First-principles data

With HISS, we obtain for the (101) surface of ScGe in I41/amd (7.6 Å film) a DOS within ~0.2 eV of E$_{F}$ of 0.428 states/eV per atom.